Simulation summary

## NbRu₂Ta₂W (space group Cmmm)
r²SCAN+SOC results
V/N: 16.1 Å^3/atom

## CaGaH5 (space group P21)
HSE06 results
computed band gap Eg: 3.29 eV

## AsITe (space group P6₃mc)
LDA results
remark: without LO-TO splitting
highest-frequency Γ mode without LO–TO splitting: 224 cm^-1

## AgCuO₂ (space group C2/m)
r2SCAN results
DOS near EF (about ±0.2 eV): 0.208 states/eV per atom
Fermi velocity averaged over the Fermi surface: 1.876 10⁵ m/s

## BaHfP2O8 (space group C2/m)
HSE06 results
computed smallest valence-to-conduction band gap at the same k-point: 6.911 eV

## Ba₂Co₂F₂OSe₂ (space group I4/mmm)
PBEsol results
remark: without LO-TO splitting
highest-frequency Γ mode without LO–TO splitting: 331 cm^-1

## MgSSe₄Zn₄ (space group R3m), external pressure of 3 GPa
LDA results
V/N: 20.9 Å^3/atom

## Au₄BaPd₂ (space group I4/mmm)
WC results
DOS near EF (about ±0.2 eV): 0.390 states/eV per atom

## ScPt2In (space group Cmcm)
PBEsol results
min. optical phonon freq. at Γ (imag. as negative): 65.19 cm^-1
electron-phonon coupling strength λ: 0.362
electronic MFP λe (T = 300 K): 7.325 nm

## Ag₂AlInSe₆Zn₂ (space group P1)
PBEsol results
G_Hill: 19.40 GPa
Hill-averaged Young's modulus: 52.45 GPa
highest zone-center phonon frequency of the computed cell: 359.3 cm^-1
enthalpy of mixing ΔH_mix from the Cm end members AgZnInSe₃ and AgZnAlSe₃: 1.745 meV per atom
VRH Poisson's ratio: 0.352
longitudinal acoustic velocity (polycrystalline average): 3.951 km/s

## P₂ScZr (space group P4/mmm)
BEEF-vdW results
B0: 117 GPa

## S₄Se₂Sn₃ (space group C2/m), -4.5% uniaxial deformation along [010]
rVV10 results
V/N: 24.4 Å^3/atom

## CaLaRu₂Sn₂ (space group P4mm)
HSE12s results
remark: without LO-TO splitting
highest-frequency Γ mode without LO–TO splitting: 226 cm^-1

## BaSr₃Te₄ (space group P4/mmm)
PBEsol results
directionally averaged hole effective mass (harmonic mean): 0.333 mₑ

## Au₂Br₆Ru (space group R-3)
r2SCAN results
maximum atom-resolved spin moment: 0.692 μ_B

## AlCuNiTi (space group F-43m), external pressure of 12 GPa
LDA results
DOS near EF (about ±0.2 eV): 0.462 states/eV per atom
Fermi velocity averaged over the Fermi surface: 3.245 10⁵ m/s